DFT results

BN in F-43m, Cu on B's site, charge -1, spin 1/2, about Cs symmetry, nucleus: B with 4 N at 1.49 to 1.58 Å, 2.6 Å from the atom with the most spin
functional: HSE06
remark: in a test radical the isotropic part was over 25% off the all-electron value
principal ¹¹B hyperfine value (smallest in size): 0.09 MHz
principal ¹¹B hyperfine value (middle in size): 0.37 MHz
principal ¹¹B hyperfine value (largest in size): 4.28 MHz
core-polarization part of the isotropic ¹¹B hyperfine coupling: -0.05 MHz